At the PET-OMat-S (machine-learned potential) level, Mn2FePt2CoAl2 in P-4m2 shows an arithmetic mean of the Voigt and Reuss shear moduli of 75.52 GPa, an E_Hill of 199.5 GPa, an elastic stiffness constant C11 of 315.7 GPa, an elastic stiffness constant C12 of 83.14 GPa, an elastic stiffness constant C13 of 158.7 GPa and an elastic stiffness constant C33 of 239.3 GPa.
At the MACE-MPA-0 (machine-learned potential) level, NiGe3S4 in Pmmm, no. 47 shows an arithmetic mean of the Voigt and Reuss shear moduli of 30.81 GPa, an E_Hill of 81.71 GPa, a Poisson's ratio from the Hill-averaged bulk and shear moduli of 0.326, a speed of sound (longitudinal, polycrystalline) of 5.109 km/s, a transverse elastic wave velocity in the polycrystal of 2.596 km/s and an elastic-constant Debye temperature T_D of 328.2 K.
According to PBEsol, YCrCo6 in P4/mmm, no. 123 (remark: doubtful) has an arithmetic mean of the Voigt and Reuss shear moduli of 77.68 GPa, an E_Hill of 203.2 GPa, an elastic stiffness constant C11 of 251.1 GPa, an elastic stiffness constant C12 of 138.0 GPa, an elastic stiffness constant C13 of 138.4 GPa and an elastic stiffness constant C33 of 251.8 GPa.
According to PET-OMat-S (machine-learned potential), Ti7Co in Im-3m has an arithmetic mean of the Voigt and Reuss shear moduli of 18.05 GPa, an E_Hill of 51.30 GPa, an elastic stiffness constant C11 of 127.3 GPa, an elastic stiffness constant C12 of 99.47 GPa, an elastic stiffness constant C44 of 21.47 GPa and a Poisson's ratio from the Hill-averaged bulk and shear moduli of 0.421.
According to PET-MAD-S 1.6+D3(BJ) (machine-learned potential), GaTaO4 in P1, no. 1 has an arithmetic mean of the Voigt and Reuss shear moduli of 54.15 GPa, an E_Hill of 147.3 GPa, a Poisson's ratio from the Hill-averaged bulk and shear moduli of 0.360, a speed of sound (longitudinal, polycrystalline) of 5.958 km/s, a transverse elastic wave velocity in the polycrystal of 2.789 km/s and an elastic-constant Debye temperature T_D of 402.7 K.
At the PET-MAD-S 1.6+D3(BJ) (machine-learned potential) level, Ga2IBr in C2/m shows an arithmetic mean of the Voigt and Reuss shear moduli of 8.27 GPa, an E_Hill of 21.11 GPa and a Poisson's ratio from the Hill-averaged bulk and shear moduli of 0.276.
According to EAM (force field), Fe5CoPd6 in Immm, no. 71 has an arithmetic mean of the Voigt and Reuss shear moduli of 56.13 GPa, an E_Hill of 152.5 GPa, a Poisson's ratio from the Hill-averaged bulk and shear moduli of 0.358, a speed of sound (longitudinal, polycrystalline) of 5.002 km/s, a transverse elastic wave velocity in the polycrystal of 2.352 km/s and an elastic-constant Debye temperature T_D of 332.5 K.
At the HSE06 level, CaMn2NbO6 in P1, no. 1 shows an arithmetic mean of the Voigt and Reuss shear moduli of 57.44 GPa, an E_Hill of 151.6 GPa, a maximum spin magnetic moment on a single atom of 4.334 μ_B, a Poisson's ratio from the Hill-averaged bulk and shear moduli of 0.320, a speed of sound (longitudinal, polycrystalline) of 6.771 km/s and a transverse elastic wave velocity in the polycrystal of 3.487 km/s.
According to EAM (force field), Fe4Pt4Ni in I4/mmm, no. 139 has an arithmetic mean of the Voigt and Reuss shear moduli of 50.66 GPa, an E_Hill of 140.3 GPa, an elastic stiffness constant C11 of 295.8 GPa, an elastic stiffness constant C12 of 124.7 GPa, an elastic stiffness constant C13 of 184.2 GPa and an elastic stiffness constant C33 of 242.2 GPa.
According to Stillinger-Weber (force field), HgZnSe2 in Cm, no. 8 (Cm chemical order, 54% hetero-pairs) has an arithmetic mean of the Voigt and Reuss shear moduli of 22.82 GPa, an E_Hill of 60.68 GPa, a highest zone-center phonon frequency of the computed cell of 315.1 cm-1, an energy relative to the Cm ordering with 58% unlike pairs of 4.361 meV atom⁻¹, a Poisson's ratio from the Hill-averaged bulk and shear moduli of 0.330 and a speed of sound (longitudinal, polycrystalline) of 3.591 km/s.
At the PBEsol level, Li2CdSTe in P3m1, no. 156 shows an arithmetic mean of the Voigt and Reuss shear moduli of 14.50 GPa, an E_Hill of 38.06 GPa, an elastic stiffness constant C11 of 57.81 GPa, an elastic stiffness constant C12 of 29.34 GPa and an elastic stiffness constant C13 of 19.57 GPa.
According to PET-OMat-S (machine-learned potential), V6NiBi2 in P-62m, no. 189 (constrained to the Ti6NiBi2 lattice) has an arithmetic mean of the Voigt and Reuss shear moduli of 24.90 GPa, an E_Hill of 65.52 GPa, an elastic stiffness constant C11 of 121.4 GPa, an elastic stiffness constant C12 of 47.62 GPa, an elastic stiffness constant C13 of 39.47 GPa and an elastic stiffness constant C33 of 65.79 GPa.
At the LDA level, K2Se5 in C2/m, no. 12 shows an arithmetic mean of the Voigt and Reuss shear moduli of 13.65 GPa, an E_Hill of 35.59 GPa, a Poisson's ratio from the Hill-averaged bulk and shear moduli of 0.304, a speed of sound (longitudinal, polycrystalline) of 3.387 km/s, a transverse elastic wave velocity in the polycrystal of 1.799 km/s and an elastic-constant Debye temperature T_D of 200.5 K.
According to PET-OMat-S (machine-learned potential), HfPtIn5 in P4/mmm, no. 123 has an arithmetic mean of the Voigt and Reuss shear moduli of 21.65 GPa, an E_Hill of 59.32 GPa, an elastic stiffness constant C11 of 118.4 GPa, an elastic stiffness constant C12 of 41.60 GPa, an elastic stiffness constant C13 of 66.69 GPa and an elastic stiffness constant C33 of 98.93 GPa.
According to MEAM (force field), MnFe3Co3 in Fmm2, no. 42 has an arithmetic mean of the Voigt and Reuss shear moduli of 64.47 GPa, an E_Hill of 174.1 GPa, a Poisson's ratio from the Hill-averaged bulk and shear moduli of 0.350, a speed of sound (longitudinal, polycrystalline) of 5.826 km/s, a transverse elastic wave velocity in the polycrystal of 2.798 km/s and an elastic-constant Debye temperature T_D of 414.9 K.
At the PET-MAD-S 1.6 (machine-learned potential) level, Cs2TeAt6 in I4/mmm shows an arithmetic mean of the Voigt and Reuss shear moduli of 3.61 GPa, an E_Hill of 9.17 GPa, a Poisson's ratio from the Hill-averaged bulk and shear moduli of 0.271, a speed of sound (longitudinal, polycrystalline) of 1.405 km/s, a transverse elastic wave velocity in the polycrystal of 0.788 km/s and an elastic-constant Debye temperature T_D of 69.72 K.
According to PET-OMat-S (machine-learned potential), Ba2SrRuO6 in Fm-3m has an arithmetic mean of the Voigt and Reuss shear moduli of 37.75 GPa, an E_Hill of 100.8 GPa, an elastic stiffness constant C11 of 196.5 GPa, an elastic stiffness constant C12 of 54.09 GPa, an elastic stiffness constant C44 of 23.97 GPa and a Poisson's ratio from the Hill-averaged bulk and shear moduli of 0.335.
At the PET-OMat-S (machine-learned potential) level, VRe in Imma, no. 74 (constrained to the VCr lattice) shows an arithmetic mean of the Voigt and Reuss shear moduli of 198.3 GPa, an E_Hill of 522.2 GPa, a Poisson's ratio from the Hill-averaged bulk and shear moduli of 0.317, a speed of sound (longitudinal, polycrystalline) of 6.819 km/s, a transverse elastic wave velocity in the polycrystal of 3.531 km/s and an elastic-constant Debye temperature T_D of 508.7 K.
At the PBEsol level, LiZn2ScO4 in I-42m (on the lattice of LiZn2GaO4) shows an arithmetic mean of the Voigt and Reuss shear moduli of 28.20 GPa, an E_Hill of 79.04 GPa, an elastic stiffness constant C11 of 150.6 GPa, an elastic stiffness constant C12 of 126.4 GPa and an elastic stiffness constant C13 of 125.9 GPa.
According to PET-OMat-S (machine-learned potential), TiNi3 in I4/mmm has an arithmetic mean of the Voigt and Reuss shear moduli of 80.31 GPa, an E_Hill of 210.6 GPa, a relative energy vs. the P63/mmc polymorph of 47.91 meV atom⁻¹, a Poisson's ratio from the Hill-averaged bulk and shear moduli of 0.311, a speed of sound (longitudinal, polycrystalline) of 6.083 km/s and a transverse elastic wave velocity in the polycrystal of 3.183 km/s.
At the MACE-MPA-0 (machine-learned potential) level, Sc6Cu2Ga3Sn in I4mm, no. 107 shows an arithmetic mean of the Voigt and Reuss shear moduli of 29.83 GPa, an E_Hill of 79.00 GPa, an elastic stiffness constant C11 of 124.9 GPa, an elastic stiffness constant C12 of 33.93 GPa, an elastic stiffness constant C13 of 68.25 GPa and an elastic stiffness constant C33 of 84.61 GPa.
According to PET-OMAD-S (machine-learned potential), Hf3Zr2WN6 in P3m1, no. 156 has an arithmetic mean of the Voigt and Reuss shear moduli of 141.7 GPa, an E_Hill of 359.2 GPa, an elastic stiffness constant C11 of 453.6 GPa, an elastic stiffness constant C12 of 159.3 GPa, an elastic stiffness constant C13 of 160.3 GPa and an elastic stiffness constant C33 of 447.6 GPa.
At the PET-OMAD-S (machine-learned potential) level, Sc4PdCu2Ga in R-3m, no. 166 shows an arithmetic mean of the Voigt and Reuss shear moduli of 41.96 GPa, an E_Hill of 109.6 GPa, an elastic stiffness constant C11 of 158.4 GPa, an elastic stiffness constant C12 of 68.99 GPa, an elastic stiffness constant C13 of 55.47 GPa and an elastic stiffness constant C33 of 172.6 GPa.
According to PBEsol, BeFeSi in I4mm, no. 107 has an arithmetic mean of the Voigt and Reuss shear moduli of 177.5 GPa, an E_Hill of 416.7 GPa, an elastic stiffness constant C11 of 376.4 GPa, an elastic stiffness constant C12 of 126.7 GPa and an elastic stiffness constant C13 of 113.5 GPa.